Simulation summary

| Formula | Symmetry | System | Functional | Remark | Result |
|---|---|---|---|---|---|
| Mg2InSbN4 | #31 | p-type carriers | HSE06+SOC | - | Seebeck coefficient at 300 K (doping 1e+18 per cm³) 555 μV/K; Seebeck coefficient at 300 K (doping 1e+19 per cm³) 360 μV/K; Seebeck coefficient at 300 K (doping 1e+20 per cm³) 191 μV/K; Seebeck coefficient at 300 K (doping 1e+21 per cm³) 102 μV/K |
| Pd14AuTe | Amm2 | - | DFT (r2SCAN) | - | field gradient Vzz (Au) 16.3 ×10²¹ V/m²; field gradient's asymmetry (Au) 0.29; quadrupole coupling size (Au) 215 MHz; highest NQR line (Au) 109 MHz |
| amorphous Sr0.8Nb0.2O1.3 on 4H-SiC | - | - | DFT (r2SCAN) | a learned potential made the glass | insulator density 4.318 g/cm³; insulator's optical permittivity 3.307 |
| LaAs2P3 | #11 | - | HSE06+SOC | - | undoped Seebeck coefficient (300 K) -3 μV/K; undoped Seebeck coefficient (900 K) -4 μV/K |
| Hf3Ni2AuZn3 | #189 | - | DFT (r2SCAN) | - | field gradient Vzz (Hf) 9.50 ×10²¹ V/m²; field gradient's asymmetry (Hf) 0.04; quadrupole coupling size (Hf) 774 MHz; highest NQR line (Hf) 166 MHz |
| FeMo2O8(O2) | #2 | - | r2SCAN+rVV10 | - | calculated least direct gap slope with log volume 1.71 eV; log moment slope with log volume 0.10; hydrostatic bulk modulus 21.9 GPa |
| Ca2Au2Al | #15 | - | DFT (r2SCAN) | - | field gradient Vzz (Au) 26.8 ×10²¹ V/m²; field gradient's asymmetry (Au) 0.03 |
| 4H-SiC | P63mc | Al on Si's site next to B on C's site | hybrid DFT (HSE06) | - | transition level above valence band (+4/0) 0.08 eV; transition level below conduction band (+4/0) 3.06 eV; transition level above valence band (0/-1) 0.94 eV; transition level below conduction band (0/-1) 2.20 eV; transition level above valence band (-1/-2) 1.90 eV; transition level below conduction band (-1/-2) 1.24 eV |
| ordered Na0.5Li1.5Si3 | #62 | conduction-band electrons | r2SCAN+SOC | The undoped crystal's own electrons and holes change the coefficient by 10 μV/K or more up to 10¹⁸ per cm³ at 300 K, up to 10¹⁹ at 600 K and up to 10²⁰ at 900 K, and the second set's often at heavier doping and lower temperature too. Those values, of which some even have their sign reversed, hang on the gap, and on giving electrons and holes the same relaxation time. r2SCAN usually makes a gap too narrow. HSE06 gives these bands a gap of 0.47 eV | Seebeck coefficient at 600 K (doping 1e+18 per cm³) -2 μV/K |
| ScHfNi10 | #47 | - | r2SCAN+SOC | - | orbital moments (spins along b, Hf) -0.010 μB |
| SnAs4Se7 | P-3m1 | - | HSE06+SOC | - | undoped conductivity over relaxation time (c, 300 K) 8.4e-05 ×10¹⁸ per Ω m s; undoped conductivity over relaxation time (c, 600 K) 0.0098 ×10¹⁸ per Ω m s |
| lithium vanadium diphosphate (LiVP2O7) | #4 | - | r2SCAN+U | - | rms displacement along one axis at 0 K (Li) 0.087 Å; rms displacement along one axis at 0 K (V) 0.038 Å; rms displacement along one axis at 0 K (P) 0.040 Å; rms displacement along one axis at 0 K (O) 0.057 Å |